Computed values

| compound | space group | case | functional | remark | result |
|---|---|---|---|---|---|
| Cd–Se oxidation by Br2(aq) in CdSe modeled as the Cd(OH)(H2O)2-SeH cluster | - | 3 further explicit waters, etchant at 1 mol/L, multistep oxidation | LC-ωPBE-D3(BJ)/SMD//B3LYP-D4 | this method missed its lab check; a structure keeps a stray imaginary mode; includes the metal's uptake of water; the metal may hold too few waters | Gibbs energy of the first intermediate relative to the separated reactants, with the bond whole and no new group other than water on the metal, 25 °C -49.9 kJ/mol |
| a-InZnO (In:Zn = 1:1) | - | O atom (bonded to 2 In and 2 Zn; 3.70 Å from the defect) at interstitial H (charge -1; as a hydroxyl; nearest metals Zn at 2.3 Å, In at 2.5 Å, Zn at 2.5 Å, Zn at 2.7 Å and In at 3.0 Å) | r2SCAN | such values missed their lab check; a learned potential made the glass; it may ionize in a larger cell; metals trap two of the electrons, and in HSE06 such forms are almost never as stable as charge +1; includes a lasting rearrangement of the glass | nuclear quadrupole coupling constant C_Q of ¹⁷O 2.42 MHz; EFG asymmetry parameter η 0.52 |
| monoclinic-phase ZrO2 (P21/c) with 3.12% of anion sites occupied by N and 3.12% by Cl | - | stress-free, Zr32O60N2Cl2 cell | HSE06 on r2SCAN+rVV10 geometries | not checked against measurements | computed band gap Eg (counting any defect levels) 4.9 eV |
| monoclinic zirconium(IV) oxide | - | fluorine–fluorine complex (F_i–F_O), charge +1, spin 1/2, on the O site with 3 Zr at a mean 2.09 Å, about C1 symmetry, nucleus: F with 3 Zr at 2.23 to 2.25 Å, 1 F at 2.24 Å and 3 O at 2.44 to 2.54 Å, part of the defect, 3.53 Å from the atom with the most spin | HSE06 | - | net spin within the atom's Voronoi cell 0.000 electrons; atomic p spin population ρp (PAW sphere) 0.001 electrons |
| molybdenum | Im-3m, cubic | ordered alloy with Ca substituting for 1 of 16 Mo atoms, neutral Mo15Ca cell of symmetry Pm-3m, in tension along [100], other stresses relaxed | r2SCAN | - | volume change at 1% tensile strain 0.5 %; volume change at 2.5% tensile strain 1.2 %; volume change at 5% tensile strain 2.5 %; volume change at 7.5% tensile strain 3.6 %; volume change at 10% tensile strain 4.6 %; volume change at 12.5% tensile strain 5.4 % |
| elemental silicon | - | sulfur–aluminum complex (SSi–AlSi), in its lowest form at each charge | DD-r2SCAN | - | relaxation volume of the defect with charge +1, electron chemical potential at the VBM 3.6 Å³; relaxation volume ΔV_rel of the +1 charge state, Fermi energy at the conduction band edge 0.9 Å³; dE_f/dε_∥ ((001) biaxial strain, tension positive, charge state +1, EF = E_VBM) -28 meV/%; strain sensitivity of the defect formation energy under [110] uniaxial tensile stress, signed minimum over orientations (q = +1, Fermi level at VBM) -17 meV/%; strain coefficient of the formation energy (tension positive) for uniaxial loading along [110] with free lateral relaxation, most positive over orientations, charge +1, Fermi level at EV -10 meV/% |
| a-GaZnO (Ga:Zn = 2:1) | - | O atom (bonded to 2 Ga and 1 Zn; 2.98 Å from the defect) at an O vacancy holding one H (charge +1; as H on metal; the missing O was bonded to 3 Ga; nearest metals Ga at 1.7 Å, Ga at 2.1 Å, Ga at 3.0 Å, Ga at 3.0 Å and Zn at 3.1 Å) | HSE06 on r2SCAN geometries | such values missed their lab check; a learned potential made the glass | nuclear quadrupole coupling constant C_Q of ¹⁷O 4.20 MHz |
| (Si,Ti)-codoped HfO2 in the non-polar Pbcn phase, with Si on 3.12% and Ti on 3.12% of cation sites | - | stress-free, one quasi-random Hf30SiTiO64 cell | r2SCAN+rVV10 | - | average QTAIM atomic charge of Si 3.31 e; average QTAIM atomic charge of Hf 2.74 e; average QTAIM atomic charge of Ti 2.38 e; average QTAIM atomic charge of O -1.37 e |
| amorphous SiO2 with 4.1 OH per nm² | - | band of the Hf-N stretch of N bonded to two C and Hf (mixed with the rock of CH3 bonded to N; symmetric N-C stretch of CH3 bonded to N; the higher in wavenumber of 2 such; one mode per cell) at the reacting site before the step O-H* + O-Hf(C5H5)(NMe2)2* → (O)2Hf(C5H5)(NMe2)* + HNMe2 (earlier: HfCp(NMe2)3 binds at O-H and loses NMe2 as HNMe2), 1.5 nm² cell | rev-vdW-DF2 | one small patch, and a learned potential made the glass | average length of the bonds undergoing the stretching vibration 2.015 Å |
| aqueous conversion of [Hf(C9H6NO)(OH)3(H2O)] (distorted octahedral, singlet, ligand bound by 1 phenolic O and 1 ring N) to [Hf(C9H7NO)(OH)4(H2O)] (octahedral, singlet, ligand bound by 1 phenolic O, protonated at ring N) | - | balanced by liquid water; ligand, in any protonation state: 8-hydroxyquinolinate | LC-ωPBE-D3(BJ)/SMD//B3LYP-D4 with no outer waters | not checked against measurements | standard Gibbs energy change (ΔG°, 25 °C) 28.0 kJ/mol |
| gallium monoarsenide | - | nitrogen–gallium complex (NAs–GaAs), charge 0, spin 1, about Cs symmetry, nucleus: Ga with 3 As at 2.46 to 2.47 Å and 1 Ga at 2.48 Å, 2.48 Å from the atom with the most spin | r2SCAN on HSE06 geometries | the ground state is unsure; the isotropic part lacks core polarization; in a test radical the isotropic part was over 25% off the all-electron value | ⁶⁹Ga isotropic hyperfine coupling 86.5 MHz; axial hyperfine coupling constant b of ⁶⁹Ga (with A∥ = a + 2b) 10.9 MHz |
| a-InGaO (In:Ga = 2:1) | - | O atom (of a hydroxyl; neighbours In at 2.09 Å (which has 6 O), In at 2.32 Å (6 O), In at 2.39 Å (7 O); H at 0.986 Å; 0.99 Å from the defect) at interstitial H (charge -1; as a hydroxyl; nearest metals In at 2.1 Å, In at 2.4 Å, In at 2.4 Å, In at 2.7 Å and In at 2.8 Å) | HSE06 ΔSCF on r2SCAN geometries | a learned potential made the glass; the structure isn't a minimum in HSE06; it may ionize in a larger cell; metals trap two of the electrons, and in HSE06 such forms are almost never as stable as charge +1; without the cell's charged background, about 0.2 eV higher per unit of positive charge | O 1s binding energy relative to the average for oxygen in the defect-free film 0.89 eV |
| aluminium nitride | - | vacancy–scandium complex (VN–ScAl), charge +2, spin 1/2, about Cs symmetry, nucleus: Al with 4 N at 1.88 to 1.93 Å, 5.36 Å from the atom with the most spin, mean of 2 alike | DD-PBE0 on HSE06 geometries | - | ²⁷Al quadrupolar coupling constant 3.73 MHz; net spin within the atom's Voronoi cell 0.004 electrons |
| dissociation step [Mn(H3SiO4)(H2O)5]⁺ = [Mn(H3SiO4)(OH)(H2O)4] + H⁺ (aqueous) | - | ligand, in any protonation state: silicate | ωB97M-V/C-PCM//B3LYP-D4 with no outer waters and a literature proton hydration energy | the same calculation in ωB97M-V/SMD missed its lab check | acid ionization constant (pK_a) at 25 °C 10.5 |
| zinc-blende SiGe | F-43m, cubic | oxygen–phosphorus complex (O_i–P_Ge), an ordered alloy, charge +1, Cs symmetry, local vibrational mode: the 3rd highest of 7, mainly a stretch of Si-P | r2SCAN | - | ω_harm 461 1/cm; ω_harm (64-site cell, 1 k-point) 457 1/cm; harmonic frequency with one ²⁸Si atom 2.29 Å from the defect's P replaced by ³⁰Si 456 1/cm |
| amorphous form of InGaZnO4 | - | H atom (neighbours Zn at 1.71 Å (which has 3 O), Zn at 1.76 Å (3 O); nearest O at 2.82 and 2.90 Å) at an O vacancy holding one H (charge 0; as H on metal; the missing O was bonded to 1 Ga and 2 Zn; nearest metals Ga at 1.9 Å, Zn at 1.9 Å, Zn at 2.2 Å, Zn at 3.4 Å and Ga at 3.8 Å) | LAK on r2SCAN geometries | a learned potential made the glass; it may ionize in a larger cell; this form is never the stable one in HSE06 | s-orbital spin population in the atom's PAW sphere 0.026 electrons |
| tin interstitial in amorphous Zr41Si11N48 | - | relaxed from the largest voids, mean over sites | r2SCAN | a learned potential made the glass | atoms-in-molecules (AIM) charge on Sn in its relaxed site -0.46 e; Bader atomic volume of Sn in the relaxed resting position 28.3 Å³; Sn magnetic moment at the energy minimum 0 μ_B; minimum interatomic distance to Sn at its resting site 2.41 Å |
| hexagonal rhenium | P6_3/mmc, hexagonal | free-standing [0001] nanowire (d = 0.74 nm), 13 atoms per repeat | r2SCAN | magnetic here, unlike the bulk, perhaps spuriously | Fermi-level DOS per atom 0.777 states/(eV atom) |
| cubic yttrium sesquioxide | - | aluminum–aluminum complex (AlY–AlY), charge +1, spin 1/2, on the Y site with 6 O at a mean 2.28 Å and the Y site with 6 O at a mean 2.28 Å, about C1 symmetry, nucleus: Al with 4 O at 1.82 to 1.88 Å, part of the defect, 3.02 Å from the atom with the most spin | HSE06 | a lower, rearranged state exists; the isotropic part lacks core polarization | principal ²⁷Al hyperfine coupling of smallest magnitude -3.85 MHz; ²⁷Al principal hyperfine constant Aii (middle in magnitude) -4.82 MHz; aluminum-27 A-tensor principal value with the largest magnitude -5.13 MHz |
| reconstructed hydroxylated tetragonal SrTiO3(001) with SrO termination, μ2-OH bridging two Sr plus lattice OH, after substitution of 5.0 OH/nm² by Cl | - | reaction OH(surface) + HCl(g) → Cl(surface) + H2O(g), 1.21 nm² cell | rev-vdW-DF2//r2SCAN+rVV10 | not checked against measurements; a rebuilt layer, which a real surface needn't reach | cumulative average reaction energy up to this coverage, starting from zero -0.73 eV; average reaction energy from 3.3 per nm² to this coverage -0.44 eV |
| amorphous In-Ga oxide (In:Ga = 1:2) | - | Ga atom (bonded to 4 O; 3.76 Å from the defect) at an O vacancy (charge +2; the missing O was bonded to 3 Ga; nearest metals Ga at 2.2 Å, Ga at 2.6 Å, Ga at 2.6 Å, Ga at 3.1 Å and Ga at 3.2 Å) | HSE06 on r2SCAN geometries | such values missed their lab check; a learned potential made the glass; includes a lasting rearrangement of the glass | ⁷¹Ga quadrupole coupling C_Q (eQV_zz/h) -10.4 MHz |
| fully H-covered 4H-SiC(000-1) (one adatom on each surface C site) | - | O atom (in HO2; bonded to O, and to C of the surface) of reacted O2 (turned into HO2 (with H from the slab, on C)), coverage 1.02 per nm² | r2SCAN+rVV10 | other products may be lower | d_O-O 1.51 Å; interatomic distance of the O-C bond (adsorbate to substrate) 1.43 Å; height above the topmost non-hydrogen atom of the adsorbate-free surface 1.4 Å |
| non-crystalline In–Ga–Zn oxide with [In]:[Ga]:[Zn] = 5:1:3 | - | In atom (bonded to 6 O; 3.21 Å from the defect) at an O vacancy holding one H (charge -1; as H on metal; the missing O was bonded to 3 In and 1 Zn; nearest metals In at 1.6 Å, In at 2.0 Å, Zn at 2.1 Å, In at 2.7 Å and In at 3.4 Å) | r2SCAN | such values missed their lab check, which had only other elements; a learned potential made the glass; it may ionize in a larger cell; metals trap two of the electrons, and in HSE06 such forms are almost never as stable as charge +1 | ¹¹⁵In C_Q -184 MHz; EFG asymmetry parameter η 0.15 |
| pristine β-Si3N4(0001) | - | C atom (in C11H22HfN3; bonded to H, 2 C and Hf; one of 4 alike) of reacted HfCp(NMe2)3 (split into C11H22HfN3 (on N and Si) and H (on N)), coverage 0.67 per nm² | PBEsol ΔSCF on r2SCAN+rVV10 geometries | not checked against measurements; the surface is metastable, as it has a lower form; other products may be lower | C 1s core-level shift with respect to C bound to H, 2 C and Hf in gas-phase CpHf(NMe2)3 0.35 eV |
| a-Si2N2O with coverages of 1.7 nm⁻² for NH2, 3.4 nm⁻² for OH and 3.4 nm⁻² for NH | - | etch step (*NH)2(*O)Si(OH) + HF(g) + NH3(g) → (*NH)2(*O)SiF + H2O(g) + NH3(g) (HF replacing OH, with NH3 as the proton's relay), at the Si that starts bonded to O at 1.62, O at 1.66, N at 1.70 and N at 1.73 Å, whose 1.62 Å bond breaks, 1.18 nm² cell | r2SCAN+rVV10 | this method missed its lab check on barriers; a higher saddle may lie on the way; its edge-sharing tetrahedra may be unusually reactive; one patch of a glass that a learned potential made; one site of one small amorphous model; the saddle covers only a later part of the step; the surface is metastable, as it has a lower form | transition-state energy relative to the separated reactants -0.44 eV |
| CoCp2 adsorbed on aminated monoclinic HfO2(001), with 3.8 bridging NH2 and 3.8 bridging OH per nm² | - | coverage 0.95 per nm², intact | RPBE-D3//r2SCAN+rVV10 | not checked against measurements; the surface is metastable, as it has a lower form | adsorption energy, negative when adsorption is favourable -0.64 eV |
| a-GaZnO (Ga:Zn = 1:5) | - | O atom (bonded to 1 Ga and 3 Zn at 1.93 to 2.07 Å), defect-free, quenched sample 3 | HSE06 on r2SCAN geometries | such values missed their lab check; a learned potential made the glass | nuclear quadrupole coupling constant C_Q of ¹⁷O -2.57 MHz |
| α-aluminum(III) oxide | R-3c, rhombohedral | yttrium–magnesium complex (YAl–MgAl), charge 0, spin 1/2, about C1 symmetry, nucleus: Mg with 6 O at 1.90 to 2.30 Å, part of the defect, 2.3 Å from the atom with the most spin | DD-PBE0 on HSE06 geometries | - | CQ(²⁵Mg) 8.82 MHz; net spin within the atom's Voronoi cell -0.003 electrons |
| non-crystalline In–Ga–Zn oxide with [In]:[Ga]:[Zn] = 3:2:1 | - | 102 O atoms, defect-free, quenched sample 7 | r2SCAN | such values missed their lab check; a learned potential made the glass | mean abs(C_Q) of O-17 over all sites 3.71 MHz; mean absolute ¹⁷O quadrupolar coupling constant C_Q over the 51 sites coordinated by 3 metal atoms 4.81 MHz; mean absolute ¹⁷O quadrupolar coupling constant C_Q over the 51 sites coordinated by 4 metal atoms 2.61 MHz |
| interstitial H near the interface of SiO2 on the polar faces of 4H-SiC | - | 3.1 Å into the amorphous SiO2 from interface 2, the C face, (000-1), of 4H-SiC against SiO2, bonded to 1 O at charge +1, bonded to 1 O at charge -1 | HSE06 | one site in one model; shallow levels aren't counted; its rebonding leaves an atom further out short of a bond; the H stays a proton, with its electrons on the stack's own atoms | stable charge state q at EF = EV (4H-SiC) 1 e; equilibrium defect charge with EF aligned to the bottom of the conduction band of 4H-SiC -1 e |
| non-crystalline In–Ga–Zn oxide with [In]:[Ga]:[Zn] = 1:3:6 | - | Zn atom (bonded to 4 O; to 5 O without the defect; 3.80 Å from the defect) at an O vacancy with one H 2.4 Å away (charge -1; as H on metal; the missing O was bonded to 2 In, 1 Ga and 1 Zn; the metals nearest to the vacant site are In at 1.7 Å, Ga at 1.9 Å, Zn at 2.3 Å, In at 2.6 Å and Zn at 3.4 Å) | HSE06 on r2SCAN geometries | such values missed their lab check; a learned potential made the glass; it may ionize in a larger cell; metals trap two of the electrons, and in HSE06 such forms are almost never as stable as charge +1 | zinc-67 quadrupolar coupling C_Q 18.8 MHz |
| transition state for diffusion of Cl into the Mo/Si-terminated tetragonal MoSi2(110) surface | - | 1.9 Cl atoms/nm², between its most stable site on the surface and that 2.15 to 4.3 Å deep | rev-vdW-DF2 | the saddle leads to a state with a displaced host atom | vertical position of Cl above the clean surface's outermost atoms -3.80 Å; shortest d(Cl–Si) 2.17 Å; shortest d(Cl–Mo) 2.29 Å; partial charge on Cl from Bader analysis -0.94 e |